Q: What does r2SCAN with semicore states give for a Zn atom (bonded to 4 O at 1.94 to 2.10 Å) (the higher in coupling of 2 such) in amorphous In-Zn oxide (In:Zn = 1:3) (defect-free, quenched sample 5) (remark: such values missed their lab check; a learned potential made the glass)?
A: The ⁶⁷Zn quadrupolar coupling constant C_Q is -20.7 MHz.